GaP, Cl migration by the interstitial mechanism, zinc-blende, charge -1 by RPA+ on r2SCAN's orbitals (remark: not checked against measurements) -> activation energy for 3D migration 0.66 eV
BaCaSn3 [Cmce], (100) surface plane, terminated by a half layer of Sn, with 2 Ca beneath by r2SCAN -> vacuum work function 3.0 eV
CaRh2In2 [P4/mbm], (110) surface plane, terminated by a half layer of Ca, with RhIn beneath by r2SCAN -> perpendicular relaxation of the outermost calcium atoms away from the slab's central plane -0.14 Å
monoclinic hafnia [P21/c], F(O)–Va(O) by HSE06 -> net spin magnetic moment ms at defect charge +3 0 μ_B, net spin magnetic moment ms at defect charge +2 1 μ_B, net spin magnetic moment ms at defect charge +1 0 μ_B, net spin magnetic moment ms at defect charge 0 1 μ_B, net spin magnetic moment ms at defect charge -1 0 μ_B, net spin magnetic moment ms at defect charge -2 1 μ_B
alpha-PbO2-type tin dioxide, Al(Sn) by r2SCAN with HSE06 band edges (remark: further charges may be stable) -> zero-phonon transition energy for electron capture by the q = 0 defect 1.66 eV, Franck–Condon shift for electron capture at charge 0 1.09 eV, average phonon energy ⟨ħω⟩ for electron trapping at a defect of charge 0 54 meV, lower bound to the Huang-Rhys S factor for electron capture at a centre in charge state 0 20.3, configuration-coordinate crossing-point barrier for electron capture by the 0 charge state 0.07 eV
PbMg3Br8 [R-3m] by r2SCAN+rVV10 -> enthalpy of formation -1.5 eV/atom
ordered BeSe0.5S0.5 [I-42d], (103) surface plane, terminated by a half layer of Be, with S beneath, from the bulk band edges by r2SCAN -> ionisation energy 6.5 eV
YPtIn [P-62m], (0001) surface plane, Y3Pt-terminated, with Pt2In3 beneath by r2SCAN -> vacuum work function 3.1 eV
Sr4As2O [I4/mmm], (103) surface plane, terminated by a half layer of Sr, with As beneath by r2SCAN+rVV10 -> γ_surf 0.9 J/m²
Y2OS2 [P21/c], Va(S), Wyckoff position 4e at (0.42, 0.22, 0.47) by r2SCAN with HSE06 band edges (remark: further charges may be stable) -> zero-phonon transition energy for hole capture by the q = +1 defect 2.16 eV, Franck-Condon shift dFC for capture of a hole by a center of charge +1 0.62 eV, average phonon energy ⟨ħω⟩ for hole trapping at a defect of charge +1 30 meV, Huang–Rhys factor S (lower bound, hole capture, q = +1) 20.4, crossing-point barrier for nonradiative multiphonon hole capture by the center in charge state +1 0.95 eV, PL band maximum ħω_max for radiative capture of a VBM hole in charge state +1 1.54 eV
HoPO4 [I41/amd], (101) surface, ending in Ho over 2 O by r2SCAN -> γ_surf 1.4 J/m²
zircon-type terbium chromate(V), (100) surface plane, O-terminated, with TbCrO2 beneath by r2SCAN (remark: 4f moments left out) -> sphere-integrated magnetic moment of the topmost chromium atoms 0.64 μ_B
Ga2TeS4 [I4/m], self-localized hole by r2SCAN+rVV10 -> Et − Ev 0.61 eV, distortion energy E_dist 0.61 eV, activation energy for hopping 0.00 eV
BaTi2O5 [Pnma], (100) surface, ending in Ba over O and O, from the bulk band edges by HSE06 -> ionisation energy 5.7 eV
Ag3VSe2S2 [Cmm2], (010) surface plane, terminated by a half layer of Ag, with S beneath, from the bulk band edges by r2SCAN+rVV10 -> EA 5.6 eV
YAG (YAG), Va(O) by DD-RSH-CAM (remark: further charges may be stable) -> photoluminescence linewidth at 300 K for recombination of a valence-band hole with the defect in charge state +1 0.89 eV
Ti4P3 [I-43d], (100) surface plane, terminated by a half layer of Ti, with P beneath by r2SCAN -> vacuum work function 3.6 eV
strontium bismuth tantalate [Aea2], (100) surface plane, terminated by a half layer of O, with SrBi2Ta2O3 beneath, from the bulk band edges by r2SCAN -> ionisation energy 7.2 eV
NaSnS2 [R-3m] by r2SCAN -> enthalpy of formation -0.8 eV/atom
orthorhombic bismuth metasilicate [Cmc21], O(i) by r2SCAN with HSE06 band edges (remark: further charges may be stable) -> zero-phonon transition energy for electron capture by the q = -1 defect 2.32 eV, Franck–Condon shift for electron capture at charge -1 1.39 eV, average phonon energy ⟨ħω⟩ for electron trapping at a defect of charge -1 59 meV, configuration-coordinate crossing-point barrier for electron capture by the -1 charge state 0.16 eV, PL band maximum ħω_max for radiative capture of a CBM electron in charge state -1 0.93 eV, emission FWHM at 300 K for electron capture in charge state -1 0.75 eV
copper(I) tetrabromoaluminate [P-42c], Mg(Al), equilibrated with the crystal's decomposition phases by r2SCAN+rVV10 with HSE06 band edges (remark: further charges may be stable) -> formation energy at the VBM for charge state 0 1.27 eV, formation energy at the VBM for charge state -1 2.37 eV
LaSeCl [Pnma], (001) surface plane, Se-terminated, with La beneath by r2SCAN+rVV10 -> theoretical Eg,surf 1.65 eV
Ge7Si25 [P1], (110) surface, ending in GeSi7 over 8 Si and, on the other side, ending in Ge4Si4 over Ge2Si6 by r2SCAN -> γ_avg 1.40 J/m², mean direction-averaged surface stress (tensile positive) 1.1 N/m
NbRhGe [F-43m], Va(Nb), in the growth environment that most promotes this defect by r2SCAN with HSE06 band edges -> formation energy at the VBM for charge state -3 6.13 eV
Mg2Cu3Si [P63/mmc], dilute B solute on Si's site by r2SCAN (remark: with a chemical potential of -0.85 eV for the replaced atom) -> solution energy E_sol (elemental solute reference) 0.79 eV
HfZr2NiIr2Ga3 [Amm2], (010) surface plane, Zr-terminated, with Ir beneath by r2SCAN -> γ_surf 2.3 J/m²
ScRhZn4 [F-43m], (111) surface, ending in Sc over Zn, from the bulk band edges by r2SCAN -> ionisation energy 3.4 eV
Ca2FePtO6 [P21/c], (010) surface plane, terminated by 2 O, with Ca beneath by r2SCAN -> γ_surf 1.2 J/m²
low quartz (silica), B(Si) by HSE06 (remark: further charges may be stable) -> emission FWHM at 300 K for electron capture in charge state 0 0.98 eV
Ni2MnGa [I4/mmm], (101) surface plane, terminated by a half layer of Mn, with Ni beneath by r2SCAN -> vacuum work function 3.8 eV
cubic hafnium pyrovanadate [Pa-3], vanadium on the Hf site by r2SCAN with HSE06 band edges -> photoluminescence linewidth at 300 K for recombination of a valence-band hole with the defect in charge state 0 0.61 eV
CaAu2SnS4 [I222] by r2SCAN+rVV10 -> electron affinity (EA) of a single layer 3.83 eV, vertical distance between the top and bottom atoms of a layer 2.93 Å, interlayer spacing in the crystal 4.26 Å, minimum interlayer atom–atom distance 3.24 Å